Computed values

Compound, Space group, Method, Remark, Average V-site bond length (12 nearest neighbors) [angstrom]
VAu₂Ag₆, C2/m, DFT (PBEsol), not the ground state, 2.842